When defect chalcopyrite HgGa$_2$S$_4$ is calculated with DFT (PBEsol), the enthalpy of formation is -0.6 eV per atom.
When Na$_2$GeO$_3$ (Cmc2$_1$) is calculated with DFT (PBEsol), the enthalpy of formation is -1.9 eV per atom.
When SnGe3Se4 (Cc) is calculated with r2SCAN+rVV10 (remark: doubtful: it includes the strain energy of another functional's geometry), the enthalpy of formation is -0.3 eV per atom.
When Janus SnSSe (P3m1) is calculated with rev-vdW-DF2, the enthalpy of formation is -0.4 eV per atom.
When LaRu2FeO6 (R3) is calculated with r2SCAN meta-GGA (remark: doubtful: it includes the strain energy of another functional's geometry), the enthalpy of formation is -1.8 eV per atom.
When TlVCSn (P3m1) is calculated with revPBE (remark: doubtful: it includes the strain energy of another functional's geometry), the enthalpy of formation is 1.0 eV per atom.
We ran r2SCAN meta-GGA on GeZr$_3$O$_8$ (Pmmm) and found that its enthalpy of formation is -3.0 eV per atom.
We ran DFT-LDA on MnCoPt$_3$Ni$_3$ (P-4m2) and found that its enthalpy of formation is -0.1 eV per atom.
When Mo$_6$SbSe$_8$ (R-3) is calculated with DFT (PBEsol), the enthalpy of formation is -0.5 eV per atom.
When an isolated sheet of ZrSeTe is calculated with DFT (PBEsol) (remark: doubtful: it includes the strain energy of another functional's geometry), the enthalpy of formation is -1.1 eV per atom.
We ran DFT-LDA on MgSnO$_2$ (P4/nmm) (remark: doubtful: it includes the strain energy of another functional's geometry) and found that its enthalpy of formation is -1.8 eV per atom.
We ran DFT-LDA on Ni$_2$PF (R-3m) (remark: doubtful: it includes the strain energy of another functional's geometry) and found that its enthalpy of formation is -0.8 eV per atom.
When WMoO6 (P21/m) is calculated with DFT-LDA (remark: doubtful: it includes the strain energy of another functional's geometry), the enthalpy of formation is -2.3 eV per atom.
We ran r2SCAN meta-GGA on NbMo$_3$S$_8$ (P-6m2) (remark: doubtful: it includes the strain energy of another functional's geometry) and found that its enthalpy of formation is -1.0 eV per atom.
When Ca$_2$MoFeSi$_2$ (P-4m2) is calculated with SevenNet-0 (machine-learned potential), the enthalpy of formation is -0.4 eV per atom.
We ran r2SCAN meta-GGA on Mg$_6$SSe$_5$ (R3) and found that its enthalpy of formation is -1.5 eV per atom.